[r2SCAN+rVV10] AuO₂ (Fmmm, no. 69), +1.5% biaxial strain in the (001) plane: volume = 15.9 A^3/atom
[HSE06@PBE] Hf₂ZrSi₃N₈ (P1, no. 1): calculated energy gap = 4.00 eV